DFT (r2SCAN) predicts that Hf2Ge (hafnium germanide) (P-62m, #189) has a bulk elastic modulus of 140 GPa.
r²SCAN+U predicts that TiSnO4 (titanium tin oxide) (Cmmm, #65) has a bulk elastic modulus of 221 GPa.
DFT (r2SCAN) gives MoBe3Cd4Sn8P16 (I-4, #82) a bulk elastic modulus of 71 GPa.
DFT (r2SCAN) predicts that Hf3ZrC4 (Pm-3m) has a bulk elastic modulus of 242 GPa.
DFT (r2SCAN) predicts that HfIrGe (hafnium iridium germanide) (Pnma, #62) has a bulk elastic modulus of 211 GPa.
r²SCAN+U gives CaFeO(AsO4) (P-1, #2) a bulk elastic modulus of 111 GPa.
r²SCAN+rVV10 gives ordered Mg0.5Zn1.5Ga (Immm, #71) a bulk elastic modulus of 73 GPa.
DFT (r2SCAN) predicts that RbGd2Se6 (rubidium gadolinium selenide) (Immm, #71) has a bulk elastic modulus of 30 GPa.
DFT (r2SCAN) predicts that Zr5RuSb3 (zirconium ruthenium antimonide) (P63/mcm, #193) has a bulk elastic modulus of 118 GPa.
DFT (r2SCAN) gives TlHf3N2 (thallium hafnium nitride) (P63/mmc, #194) a bulk elastic modulus of 181 GPa.
DFT (r2SCAN) gives Ba4SrZr5O15 (barium strontium zirconium oxide) (R-3m, #166) a bulk elastic modulus of 164 GPa.
r²SCAN+rVV10 predicts that Ca2ZnAsN (P4/mmm, #123) has a bulk elastic modulus of 80 GPa.
DFT (r2SCAN) gives HgHfF6 (mercury hafnium fluoride) (R-3, #148) a bulk elastic modulus of 11 GPa.
DFT (PBEsol) predicts that HfCuGe (Pnma) has a bulk elastic modulus of 156 GPa.
DFT (r2SCAN) gives Ti2Ge3Si (Pmma) a bulk elastic modulus of 120 GPa.
DFT (r2SCAN) predicts that cubic CaAuBi has a bulk elastic modulus of 58 GPa.
r²SCAN+U predicts that Ba3CoO5 (I4/mcm) has a bulk elastic modulus of 78 GPa.
DFT (PBEsol) gives Ti4N5 (titanium nitride) (I4/m, #87) a bulk elastic modulus of 250 GPa.
r²SCAN+rVV10 gives ScTaGe (scandium tantalum germanide) (P4/nmm, #129) a bulk elastic modulus of 130 GPa.
r²SCAN+U gives Cr8TiMo7F48 (chromium titanium molybdenum fluoride) (R-3, #148) a bulk elastic modulus of 32 GPa.
DFT (r2SCAN) predicts that Hf2V3Co (R-3m) has a bulk elastic modulus of 175 GPa.
DFT (r2SCAN) gives LaMoO3 (lanthanum molybdenum oxide) (Pnma, #62) a bulk elastic modulus of 182 GPa.
r²SCAN+rVV10 gives TaVReS6 (P1) a bulk elastic modulus of 57 GPa.
DFT (r2SCAN) predicts that Zr2Be3Si (zirconium beryllium silicide) (Fmmm, #69) has a bulk elastic modulus of 135 GPa.
DFT (r2SCAN) predicts that Ni2Ga2Ge (nickel gallium germanide) (P-3m1, #164) has a bulk elastic modulus of 132 GPa.
r²SCAN+rVV10 predicts that the Ta-V-Ru compound Ta2V3Ru (R-3m, #166) has a bulk elastic modulus of 241 GPa.
DFT (r2SCAN) predicts that Ca3AlN3 (calcium aluminum nitride) (P21/c, #14) has a bulk elastic modulus of 103 GPa.
DFT (r2SCAN) predicts that the Ta-Mo compound TaMo5 (C2/m, #12) has a bulk elastic modulus of 262 GPa.
DFT (r2SCAN) gives dolomite-type SrSn(BO3)2 a bulk elastic modulus of 118 GPa.
DFT (r2SCAN) predicts that the Ba-Ir-Zn compound BaIrZn2 (Cmcm, #63) has a bulk elastic modulus of 54 GPa.
DFT (r2SCAN) gives the Ca-Pt-Zn compound Ca2Pt4Zn3 (Cmce, #64) a bulk elastic modulus of 121 GPa.
r²SCAN+rVV10 predicts that InAl2As3 (indium aluminum arsenide) (Cc, #9) has a bulk elastic modulus of 71 GPa.